According to HSE06, Tl2BaTe2 (R-3m) has a calculated band gap of 1.78 eV.
According to r2SCAN+D4, Bi2Ge2Sb2Se3 (P-3m1) has a net moment of 0.00 μB per atom.
At the r2SCAN level, RbPt3B (rubidium platinum boride) (P6/mmm) shows a width of the hyperbolic range of photon energy of 0.00 eV, a chroma C* of 5, a lightness L* of 76, a redness a* of -3, a yellowness b* of -4 and a least plasma energy over polarisations of 4.22 eV.
At the r2SCAN level, Cs2Li2HfTe4 (cesium lithium hafnium telluride) (C2/m) shows a static permittivity of 21.7.
According to phonons alone in PBEsol, at 300 K, Zr2PPo (R-3m) has a mean free path of electrons at 300 K of 6.2 nm.
According to r2SCAN, Cs3AsO4 (Imm2) has a net moment of 0.00 μB per atom.
At the r2SCAN+rVV10 with independent particles and HSE06's gap level, MgBe2Ta2N4 (magnesium beryllium tantalum nitride) (R-3m) shows an electronic permittivity by independent particles of 9.97, a spread of the onset of absorption between polarisations of 0.50 eV, a limiting solar efficiency of a film 500 nm thick of 21.8 % and an absorption coefficient at 589 nm of 5.50 per μm.
According to PBEsol, PtIrO4 (Cmmm) has a net moment of 0.00 μB per atom.
At the PBEsol level, YScS2 (Fd-3m) shows a volume of 18.7 Å³ per atom.
At the r2SCAN level, Li15Cu8Ge6 (lithium copper germanide) (R-3m) (wavelength: 633, thickness: 10) shows a redness a* of 0.00, a yellowness b* of 41, a chroma C* of 41, a share of sunlight that a flat surface absorbs of 34 %, a transmittance of daylight through a film 10 nm thick of 60 % and a width of the hyperbolic range of photon energy of 0.00 eV.
According to r2SCAN+D4, Ge3Si2H2I2 (P-3m1) has a volume of 23.6 Å³ per atom.
According to r2SCAN, KAgO2 (Cmcm) has a density of 3.98 g/cm³, an energy above competing phases of 8 meV/atom and a cohesive energy of 3.13 eV/atom.
According to r2SCAN+rVV10, MgGa2Te4 (magnesium gallium telluride) (I-42m) has a density of 5.05 g/cm³, an energy above competing phases of 19 meV/atom and a cohesive energy of 3.11 eV/atom.
At the a learned potential, quasi-harmonic to first order, on a structure that the potential relaxed and DFT didn't level, LiLuMg2Si2 (P-3m1) shows a mean linear thermal expansion at 300 K by a learned potential of 16.8 10⁻⁶/K, a mean Grüneisen parameter at 300 K by a learned potential of 1.65, a thermal pressure coefficient at 300 K by a learned potential of 3.26 MPa/K, a thermal expansion along a at 300 K by a learned potential of 16.0 10⁻⁶/K, a thermal expansion along b at 300 K by a learned potential of 16.0 10⁻⁶/K and a thermal expansion along c at 300 K by a learned potential of 18.4 10⁻⁶/K.
According to r2SCAN, CaTi(BO3)2 (R-3) has a net moment of 0.00 μB per atom.
According to r2SCAN, LiIn2P2 (lithium indium phosphide) (R-3m) has an energy of formation of -0.46 eV per atom.
At the HSE06 level, Na2HPO4 (Pmn21) shows a calculated band gap of 6.19 eV.
At the PBEsol level, MAX-phase Ti2GaC shows an energy of formation of -0.82 eV per atom.
According to r2SCAN, CaSnP2 (P3m1) has a volume of 26.1 Å³ per atom.
According to r2SCAN, LiNbN2 (lithium niobium nitride) (P63/mmc) has an electron mass in the lightest direction of 0.56 mₑ, an electron mass in the heaviest direction of 0.57 mₑ, a density-of-states mass of the electrons of 1.24 mₑ, an electrons' distance to the next band at their edge of 0.77 eV, an electrons' least distance to the next band, among the states near their edge of 0.61 eV and a hole mass in the lightest direction of 0.46 mₑ.
At the r2SCAN+rVV10 level, Ag5PSe4Cl2 (Amm2) shows a net moment of 0.00 μB per atom.
At the r2SCAN level, InAlS2 (C2/c) shows a net moment of 0.00 μB per atom.
At the r2SCAN level, Zr2NbSi (zirconium niobium silicide) (I-4) shows a volume of 19.3 Å³ per atom.
According to r2SCAN+rVV10, Ba2NiTiO5 (barium nickel titanium oxide) (P4/mmm) has a volume of 13.7 Å³ per atom.
According to HSE06, MgC2 (magnesium carbide) (P42/mnm) has a calculated band gap of 3.77 eV.
At the strained cells' levels (r2SCAN, without spin-orbit coupling) level, BeO (beryllium oxide) (Pnnm) (temperature: 300, bands: hse06, carriers: holes, doping: 19) shows a holes' deformation potential of 2.7 eV.
According to rev-vdW-DF2, MgMoTe2Br2 (P3m1) has a volume of 26.2 Å³ per atom.
At the r2SCAN with independent particles and G0W0's gap, where absorption reaches 1 per μm level, rutile TiO2 (P42/mnm) shows a photon energy at which absorption reaches 1 per μm of 3.88 eV.
At the phonons alone in r2SCAN, at 300 K level, La2MgSi2Te2 (R-3m) shows a mean free path of electrons at 300 K in r2SCAN of 7.3 nm.
At the r2SCAN+rVV10, averaged at 300 K level, Bi3InS6 (R3m) shows a mean hole mass of 1.02 mₑ.
According to DD-r2SCANH with spin-orbit coupling, HgZnCl4 (mercury zinc chloride) (P-42c) has an excess of the least direct gap over the band gap by DD-r2SCANH of 0.00 eV.
At the r2SCAN+rVV10 level, CsLaZnTe3 (cesium lanthanum zinc telluride) (Cmcm) shows a net moment of 0.00 μB per atom.